Computed values

formula & space group & method & V/N [A^3/atom] \\
\hline
NH4SF3 & P1 & r2SCAN+D4 & 10.8 \\
trigonal AgAuTe$_{2}$ & P$\bar{3}$m1 & r2SCAN+rVV10 & 24.5 \\
Y2FeCo3 & P63/mmc & PBE & 15.7 \\
hexagonal Mo$_{2}$ZnN & P6$_{3}$mc & r2SCAN & 12.6 \\
tetragonal K$_{2}$MgSiS$_{4}$ & I$\bar{4}$ & HSEsol & 25.1 \\
monoclinic NaCrPO$_{4}$ & P2$_{1}$/m & r2SCAN+U+rVV10 & 11.3 \\
tetragonal ZnBe$_{2}$N$_{2}$ & I$\bar{4}$m2 & BEEF-vdW & 9.5 \\
trigonal TlZnBr$_{4}$ & P$\bar{3}$ & r2SCAN+rVV10 & 30.0 \\
monoclinic BaY(BO$_{3}$)(CO$_{3}$) & P2$_{1}$/m & r2SCAN & 13.0 \\
Bi(OH)F2 & P212121 & r2SCAN+rVV10 & 11.8 \\
rhombohedral Co$_{8}$Ge & R$\bar{3}$ & r2SCAN & 11.2 \\
tetragonal Li$_{5}$SbS & P4/mmm & r2SCANh & 16.7 \\
trigonal LiCaTiF$_{6}$ & P$\bar{3}$1c & r2SCAN & 12.6 \\
GdNiZn & Pnma & PBE & 18.3 \\
cubic VMnOsSi & F$\bar{4}$3m & r2SCAN & 12.1 \\
cubic Cs$_{2}$AgMoCl$_{6}$ & Fm$\bar{3}$m & PBE & 29.0 \\
monoclinic K$_{2}$MgHfS$_{4}$ & P2/m & r2SCAN+rVV10 & 22.5 \\
NiAsP & P2/m & r2SCAN & 15.0 \\
orthorhombic Sr$_{2}$VO$_{3}$Br & Pmmn & r2SCAN+U+rVV10 & 16.7 \\
tetragonal LiInSn$_{2}$ & P4$_{2}$/ncm & r2SCAN & 28.4 \\
tetragonal NaBa$_{4}$CuO$_{4}$(CO$_{3}$)$_{2}$ & I$\bar{4}$2m & HSE06 & 14.6 \\
orthorhombic LiMnF$_{4}$ & P2$_{1}$2$_{1}$2 & r2SCAN+U & 10.7 \\
cubic Cs$_{2}$AgYCl$_{6}$ & Fm$\bar{3}$m & r2SCAN & 30.8 \\
hexagonal RbTi(CO$_{3}$)$_{2}$ & P6$_{3}$/mmc & r2SCAN+rVV10 & 12.6 \\